Simulation summary

formula	symmetry	system	method	remark	voltage for one added K atom [V]
ordered MgTe0.5Se0.5	R3m	K interstitial	r²SCAN+rVV10	may include the filling of a band	-1.39